{"formula": "Hf2ZrS4Se2", "sg": "C2/m", "xc": "vdW-DF-C09", "hole mass (harmonic mean over directions) [m_e]": 0.490}
{"formula": "GaInCdSe4", "sg": "No. 82", "xc": "DFT (r2SCAN)", "hole mass (harmonic mean over directions) [m_e]": 0.346, "shear modulus (Hill average) [GPa]": 18.80, "Young's modulus (Hill average) [GPa]": 47.69, "elastic constant C11 [GPa]": 49.29, "elastic constant C12 [GPa]": 27.22, "elastic constant C13 [GPa]": 26.63}
{"formula": "TiHf3La4O14", "sg": "No. 166", "xc": "DFT-PBE", "hole mass (harmonic mean over directions) [m_e]": 0.713, "energy of mixing from La2Ti2O7 and La2Hf2O7 in the Fd-3m structure [meV/atom]": 2.619}
{"formula": "Ni3Cl5Br", "sg": "No. 8", "xc": "rev-vdW-DF2", "remark": "doubtful", "hole mass (harmonic mean over directions) [m_e]": 1.219}
{"formula": "SnHfGeSiO8", "sg": "No. 5", "xc": "DFT-PBEsol", "remark": "doubtful", "hole mass (harmonic mean over directions) [m_e]": 5.774}
{"formula": "Zn2InGaAl2O8", "sg": "C2/m", "xc": "DFT (LDA)", "remark": "doubtful", "hole mass (harmonic mean over directions) [m_e]": 2.071}
{"formula": "Al6SbP2As3", "sg": "No. 157", "xc": "SCAN", "hole mass (harmonic mean over directions) [m_e]": 0.349}
{"formula": "Ag6AsPS8", "sg": "Pm", "xc": "DFT-PBE", "hole mass (harmonic mean over directions) [m_e]": 0.855}
{"formula": "4H-CdI2", "case": "sheet, 2 layers", "xc": "DFT (LDA)", "hole mass (harmonic mean over directions) [m_e]": 0.573}
{"formula": "Al4InP3As2", "sg": "No. 160", "xc": "DFT-PBE", "hole mass (harmonic mean over directions) [m_e]": 0.299, "shear modulus (Hill average) [GPa]": 40.17, "Young's modulus (Hill average) [GPa]": 101.4, "elastic constant C11 [GPa]": 132.0, "elastic constant C12 [GPa]": 44.50}
{"formula": "SnSi3C4", "sg": "No. 215", "xc": "DFT-PBE", "hole mass (harmonic mean over directions) [m_e]": 0.598, "shear modulus (Hill average) [GPa]": 145.9, "Young's modulus (Hill average) [GPa]": 347.2, "highest zone-centre vibration of the computed cell [cm⁻¹]": 772.4, "energy of mixing from SiC and SnC in the F-43m structure [meV/atom]": 92.87, "Poisson's ratio (Hill average)": 0.190}
{"formula": "Sn2SeS3", "sg": "P-3m1", "case": "sheet, 2 layers", "xc": "r2SCAN+D3(BJ)", "hole mass (harmonic mean over directions) [m_e]": 0.486}
{"formula": "NbTaN2", "sg": "No. 7", "xc": "RPBE", "hole mass (harmonic mean over directions) [m_e]": 0.180, "energy of mixing from NbN and TaN in the I41md structure [meV/atom]": -3.651}
{"formula": "cubic BAs", "sg": "F-43m", "xc": "DFT-PBE", "hole mass (harmonic mean over directions) [m_e]": 0.229}
{"formula": "BaSrTiSnO6", "sg": "F-43m", "xc": "DFT (LDA)", "hole mass (harmonic mean over directions) [m_e]": 1.043, "shear modulus (Hill average) [GPa]": 108.4, "Young's modulus (Hill average) [GPa]": 271.4, "highest zone-centre vibration of the computed cell [cm⁻¹]": 804.7}
{"formula": "Sn2Ge2S3Te", "sg": "No. 6", "xc": "rev-vdW-DF2", "hole mass (harmonic mean over directions) [m_e]": 0.355}